Computed values

According to PBEsol+U, CdFeC$_{2}$O$_{6}$ (R$\bar{3}$) has a largest spin moment on one atom of 3.756 μB.